When Mn3Al3Si2Ge (space group Fmm2) is calculated with r²SCAN, the bulk modulus is 181 GPa.
We ran GGA-PBEsol on a Na atom occupying a Ga lattice site (3-fold site) in FeGa3 (space group P42/mnm, no. 136) (1 in every 24 substituted) and found that its substitution energy is 2.20 eV.
When a neutral Al-on-C antisite (next to 1 Al and 3 W) in WAlC2 (space group P3m1) (36-atom cell) is calculated with r²SCAN, the density of states within about 0.4 eV of the Fermi level is 0.314 states/eV per atom.
When CaPt3Al2 (space group P6/mmm, no. 191) is calculated with GGA-PBEsol, the bulk modulus is 149 GPa.
When Co3PtPd(11-20) surface (space group R3m, no. 160) (6.6 Å thick film) is calculated with r²SCAN, the calculated band gap is 0.00 eV.
When an Au atom occupying a Cd lattice site (site 3 of 5) in MgCd5S4Te2 (space group Cm, no. 8) (1 in every 15 substituted) is calculated with HSE (remark: doubtful), the substitution energy is 2.14 eV.
We ran PET-OMat-S (machine-learned potential) on AuGaTe2 (space group I-42d) and found that its energy of formation is -0.24 eV per atom.
We ran SevenNet-0+D3(BJ) (machine-learned potential) on neutral P on the Ta site in TaNb5As2P4 (space group P1, no. 1) (48-atom supercell, referenced to the pure elements) and found that its defect formation energy is 2.72 eV.